Relaxed structures from a DFT study of these cases:
- interstitial N in CoSi (P213)
- a neutral Co vacancy in CoSi (P213)
- N trapped at a vacancy of Co in CoSi (P213)
- a neutral Si vacancy in CoSi (P213)
- N trapped at a vacancy of Si in CoSi (P213)
- N migration by the interstitial mechanism in CoSi (P213)

They can include metastable forms, forms that only their symmetry keeps from distorting, and reference structures, such as a clean host or a free molecule. Many lattices were held, and may come from another functional. Learned potentials proposed many of the starting structures, and made any amorphous part.

A supercell (64 Co, 1 N and 64 Si atoms), relaxed in r2SCAN:
129
Lattice="8.7669 0 8.7669 0 8.7669 8.7669 0 -8.7669 8.7669" pbc="T T T"
Co 1.546 -0.657 2.829
Si 0.624 1.435 2.882
Co 0.65 -3.746 5.027
Co 0.631 0.62 5.038
Si 1.509 -1.514 5.071
Si 1.471 2.856 5.061
Co 3.749 -1.544 5.922
Si 2.874 0.672 5.895
Co 1.546 -5.023 7.206
Co 1.547 -0.639 7.217
Co 5.941 -0.639 7.209
Co 1.549 3.74 7.207
Si 0.68 -2.877 7.254
Si 0.682 1.508 7.259
Si 5.071 1.505 7.266
Si 0.689 5.884 7.255
Co 2.834 -2.8 8.063
Si 3.704 -0.669 8.065
Co 2.833 1.557 8.12
Si 3.693 3.704 8.088
Co 0.625 -8.15 9.4
Si 1.443 -5.92 9.397
Co 0.657 -3.734 9.433
Co 5.038 -3.728 9.386
Si 1.498 -1.478 9.443
Si 5.902 -1.5 9.442
Co 5.021 0.637 9.402
Co 0.638 0.653 9.402
Si 1.508 2.88 9.447
Si 5.875 2.876 9.449
Co 0.645 5.022 9.402
Si 1.506 7.248 9.447
Si 2.857 -3.557 10.123
Co 3.702 -5.948 10.325
Co 8.129 -1.555 10.318
Co 3.766 -1.527 10.316
Si 2.875 0.692 10.267
Si 7.245 0.67 10.264
Co 3.738 2.831 10.316
Si 2.876 5.068 10.271
Co 1.309 -5.158 11.568
Co 6.001 -5.043 11.609
N 2.974 -4.46 11.56
Co 1.548 -0.629 11.588
Co 5.938 -0.636 11.6
Si 0.691 1.507 11.643
Si 5.058 1.505 11.643
Co 1.558 3.741 11.597
Co 5.916 3.742 11.597
Si 0.691 5.884 11.642
Si 5.06 5.89 11.641
Si 5.131 -2.853 11.653
Si 0.642 -2.85 11.651
Co 2.811 -7.254 12.514
Co 7.245 -2.828 12.521
Si 3.704 -0.664 12.465
Si 8.079 -0.695 12.473
Co 7.183 1.524 12.518
Co 2.833 1.55 12.511
Si 3.696 3.697 12.465
Si 8.005 3.682 12.496
Co 2.833 5.933 12.506
Si 3.701 8.074 12.463
Si 3.993 -5.3 12.617
Co 2.823 -2.756 12.558
Co 5.032 -8.12 13.793
Co 0.632 -3.751 13.775
Co 5.07 -3.73 13.821
Si 1.5 -1.499 13.844
Si 5.901 -1.5 13.844
Co 0.646 0.635 13.792
Co 5.02 0.636 13.799
Si 1.517 2.873 13.835
Si 5.876 2.869 13.844
Co 5.023 5.021 13.787
Si 5.889 7.264 13.831
Si 5.982 -5.912 13.905
Si 2.882 5.065 14.644
Co 3.736 -5.942 14.711
Co 8.152 -5.94 14.714
Si 2.884 -3.696 14.657
Si 7.28 -3.694 14.669
Co 3.759 -1.547 14.714
Co 8.129 -1.548 14.711
Si 2.88 0.684 14.662
Si 7.254 0.681 14.667
Co 3.74 2.831 14.705
Co 8.107 2.828 14.713
Si 7.254 5.066 14.659
Co 5.941 -5.02 15.995
Si 5.077 -2.871 16.039
Co 1.556 -0.644 15.982
Co 5.934 -0.637 15.995
Si 0.687 1.492 16.024
Si 5.065 1.508 16.031
Co 5.93 3.743 15.989
Si 5.08 5.895 16.008
Si 3.691 3.703 16.846
Si 8.08 3.698 16.85
Si 8.083 8.071 16.842
Co 7.213 -7.215 16.898
Si 8.084 -5.063 16.851
Co 2.833 -2.834 16.887
Co 7.229 -2.837 16.904
Si 3.699 -0.684 16.852
Si 8.079 -0.68 16.851
Co 2.829 1.551 16.9
Co 7.209 1.553 16.898
Co 7.221 5.934 16.887
Co 5.02 -3.739 18.174
Si 5.888 -1.505 18.217
Co 5.018 0.652 18.181
Si 5.893 2.884 18.223
Si 7.252 -3.7 19.046
Si 2.86 0.666 19.036
Si 7.264 0.688 19.039
Si 7.274 5.072 19.035
Co 8.088 -5.958 19.069
Co 3.741 -1.553 19.08
Co 8.114 -1.539 19.075
Co 8.134 2.83 19.084
Co 5.936 -0.646 20.363
Si 5.093 1.475 20.387
Si 8.083 -0.686 21.23
Si 8.115 3.692 21.237
Co 7.2 -2.83 21.278
Co 7.235 1.543 21.279
Si 7.275 0.673 23.427
Co 8.127 -1.561 23.466

A supercell (63 Co, 1 N and 64 Si atoms), relaxed in r2SCAN:
128
Lattice="8.7669 0 8.7669 0 8.7669 8.7669 0 -8.7669 8.7669" pbc="T T T"
Si 0.804 1.282 2.866
N 0.86 -0.42 3.649
Co 0.64 -3.712 5.001
Si 1.46 -1.474 5.012
Co 0.622 0.812 5.127
Si 1.526 2.92 5.073
Co 3.705 -1.522 5.874
Si 2.886 0.713 5.899
Co 1.55 -5.015 7.208
Co 1.546 -0.637 7.202
Co 5.924 -0.642 7.194
Co 1.559 3.764 7.228
Si 0.683 -2.869 7.262
Si 0.692 1.538 7.309
Si 5.079 1.511 7.265
Si 0.686 5.907 7.264
Co 2.831 -2.825 8.111
Si 3.69 -0.682 8.061
Co 2.842 1.56 8.137
Si 3.703 3.706 8.092
Co 0.663 -8.153 9.408
Co 0.641 -3.749 9.409
Co 5.011 -3.742 9.385
Si 1.506 -1.505 9.444
Si 5.877 -1.512 9.429
Co 0.641 0.642 9.413
Co 5.028 0.63 9.399
Co 0.637 5.013 9.386
Si 1.518 -5.891 9.461
Si 1.515 2.88 9.457
Si 5.906 2.865 9.466
Si 1.534 7.292 9.501
Co 3.753 -5.93 10.315
Si 2.876 -3.695 10.265
Co 3.738 -1.553 10.309
Co 8.118 -1.615 10.268
Si 7.29 0.647 10.286
Si 2.884 0.683 10.274
Co 3.752 2.831 10.322
Si 2.871 5.081 10.282
Co 1.573 -5.015 11.592
Co 5.938 -5.016 11.592
Si 0.69 -2.88 11.644
Si 5.057 -2.882 11.635
Co 1.552 -0.64 11.594
Co 5.902 -0.65 11.584
Si 0.686 1.502 11.644
Si 5.07 1.501 11.642
Co 1.561 3.72 11.601
Co 5.953 3.729 11.602
Si 0.671 5.818 11.598
Si 5.07 5.882 11.643
Si 3.716 8.121 12.411
Co 2.881 -7.167 12.527
Si 3.712 -5.038 12.457
Co 2.832 -2.824 12.512
Co 7.198 -2.846 12.505
Si 3.688 -0.685 12.465
Si 7.916 -0.726 12.534
Co 2.832 1.548 12.511
Co 7.221 1.539 12.513
Si 3.706 3.686 12.463
Si 8.112 3.672 12.463
Co 2.822 5.932 12.491
Co 5.041 -8.108 13.792
Si 5.898 -5.881 13.837
Co 0.641 -3.737 13.79
Co 5.029 -3.739 13.798
Si 1.503 -1.504 13.835
Co 0.639 0.64 13.791
Co 5.012 0.635 13.794
Si 1.506 2.881 13.835
Si 5.887 2.873 13.833
Co 5.012 5.024 13.782
Si 5.879 7.266 13.817
Si 5.86 -1.524 13.86
Si 2.871 5.071 14.641
Si 7.258 5.07 14.644
Co 3.765 -5.916 14.711
Co 8.133 -5.927 14.702
Si 2.88 -3.69 14.664
Si 7.262 -3.702 14.667
Co 3.734 -1.553 14.713
Co 8.09 -1.552 14.741
Si 2.873 0.688 14.659
Si 7.228 0.7 14.676
Co 3.741 2.828 14.702
Co 8.116 2.837 14.718
Co 5.946 -5.025 15.998
Si 5.068 -2.878 16.041
Co 1.553 -0.635 15.976
Co 5.929 -0.637 15.998
Si 0.688 1.509 16.025
Si 5.056 1.508 16.039
Co 5.929 3.75 15.968
Si 5.046 5.899 15.998
Si 3.69 3.696 16.843
Si 8.071 3.702 16.847
Si 8.078 8.067 16.847
Co 7.232 -7.222 16.913
Si 8.092 -5.081 16.864
Co 2.831 -2.821 16.904
Co 7.212 -2.842 16.912
Si 3.691 -0.679 16.852
Si 8.08 -0.682 16.861
Co 2.823 1.549 16.91
Co 7.202 1.559 16.91
Co 7.193 5.925 16.87
Co 5.027 -3.745 18.185
Si 5.895 -1.509 18.224
Co 5.013 0.631 18.184
Si 5.879 2.878 18.214
Si 7.264 0.689 19.043
Si 7.237 5.053 19.009
Co 8.172 -5.982 19.117
Si 7.274 -3.714 19.052
Co 8.132 -1.556 19.089
Co 3.728 -1.54 19.104
Si 2.85 0.64 19.104
Co 8.128 2.833 19.084
Co 5.95 -0.638 20.358
Si 5.09 1.521 20.405
Si 8.086 -0.688 21.233
Si 8.084 3.695 21.233
Co 7.217 -2.836 21.274
Co 7.224 1.558 21.279
Si 7.265 0.689 23.427
Co 8.122 -1.55 23.464

A supercell (64 Co, 1 N and 63 Si atoms), relaxed in r2SCAN:
128
Lattice="8.7669 0 8.7669 0 8.7669 8.7669 0 -8.7669 8.7669" pbc="T T T"
Co 1.574 -0.563 2.875
N 1.02 1.169 3.215
Co 0.682 0.615 4.947
Co 0.635 -3.746 5.027
Si 1.512 -1.541 5.101
Si 1.512 2.926 5.071
Co 3.749 -1.558 5.941
Si 2.907 0.678 5.924
Co 1.552 -5.025 7.22
Co 1.548 -0.631 7.211
Co 5.934 -0.637 7.212
Co 1.553 3.751 7.22
Si 0.68 -2.882 7.267
Si 0.69 1.511 7.262
Si 5.073 1.51 7.265
Si 0.683 5.895 7.263
Co 2.827 -2.829 8.127
Si 3.701 -0.688 8.09
Co 2.834 1.555 8.129
Si 3.7 3.701 8.083
Co 0.633 -8.141 9.342
Co 0.638 -3.743 9.401
Co 5.019 -3.75 9.405
Co 0.639 0.641 9.404
Co 5.027 0.638 9.408
Co 0.636 5.028 9.411
Si 1.472 -5.926 9.501
Si 1.503 -1.507 9.454
Si 5.897 -1.498 9.456
Si 1.504 2.881 9.454
Si 5.895 2.877 9.458
Si 1.505 7.275 9.46
Co 3.735 -5.961 10.335
Si 2.877 -3.697 10.269
Co 3.743 -1.552 10.316
Co 8.142 -1.544 10.344
Si 2.878 0.686 10.273
Si 7.308 0.718 10.309
Co 3.741 2.833 10.316
Si 2.874 5.07 10.273
Co 1.564 -4.958 11.593
Co 5.929 -5.027 11.597
Si 0.681 -2.869 11.644
Si 5.062 -2.879 11.643
Co 1.549 -0.636 11.594
Co 5.923 -0.638 11.591
Si 0.683 1.508 11.643
Si 5.06 1.506 11.641
Co 1.549 3.746 11.599
Co 5.934 3.749 11.598
Si 5.072 5.883 11.64
Si 0.679 5.888 11.65
Si 8.117 3.65 12.433
Co 2.751 -7.259 12.534
Si 3.681 -5.076 12.465
Co 2.833 -2.818 12.521
Co 7.206 -2.836 12.514
Si 3.692 -0.683 12.461
Si 8.032 -0.688 12.472
Co 2.826 1.556 12.509
Co 7.149 1.557 12.524
Si 3.697 3.697 12.463
Co 2.821 5.939 12.508
Si 3.731 8.049 12.472
Co 5.017 -8.125 13.781
Si 5.887 -5.889 13.834
Co 0.631 -3.732 13.789
Co 5.017 -3.749 13.788
Si 1.501 -1.502 13.833
Si 5.882 -1.509 13.836
Co 0.634 0.642 13.786
Co 5.008 0.629 13.794
Si 1.504 2.878 13.838
Si 5.888 2.881 13.836
Co 5.019 5.023 13.787
Si 5.897 7.256 13.838
Si 7.266 0.685 14.642
Si 7.263 5.061 14.648
Co 3.744 -5.935 14.702
Co 8.124 -5.933 14.701
Si 2.876 -3.692 14.66
Si 7.256 -3.7 14.66
Co 3.745 -1.555 14.705
Co 8.125 -1.552 14.704
Si 2.873 0.689 14.652
Co 3.743 2.835 14.703
Co 8.151 2.815 14.695
Si 2.878 5.06 14.661
Co 5.935 -5.023 15.981
Si 5.068 -2.878 16.029
Co 1.561 -0.643 15.968
Co 5.939 -0.638 15.978
Si 0.684 1.509 16.02
Si 5.07 1.507 16.022
Co 5.94 3.745 15.979
Si 5.07 5.887 16.03
Si 3.7 -0.686 16.842
Si 8.08 -0.683 16.848
Si 8.083 3.7 16.846
Si 8.076 8.081 16.848
Co 7.208 -7.214 16.893
Si 8.081 -5.074 16.855
Co 2.828 -2.827 16.899
Co 7.213 -2.83 16.895
Co 2.828 1.559 16.883
Co 7.217 1.554 16.889
Si 3.688 3.694 16.857
Co 7.212 5.939 16.9
Co 5.021 -3.745 18.173
Si 5.89 -1.51 18.216
Co 5.026 0.637 18.166
Si 5.886 2.874 18.217
Si 7.264 -3.705 19.041
Si 2.878 0.678 18.991
Si 7.261 0.686 19.037
Si 7.257 5.071 19.043
Co 8.112 -5.922 19.072
Co 3.742 -1.554 19.085
Co 8.123 -1.55 19.085
Co 8.126 2.831 19.086
Co 5.936 -0.643 20.362
Si 5.069 1.5 20.406
Si 8.079 -0.688 21.232
Si 8.076 3.696 21.232
Co 7.215 -2.836 21.279
Co 7.211 1.552 21.276
Si 7.26 0.688 23.424
Co 8.123 -1.552 23.47
